Simulation summary

crystal, case, functional, μ [D]
gaseous Mg(NCO)2, name: bis(isocyanato)magnesium, ωB97M-V without VV10//ωB97X-D3(BJ), 0.00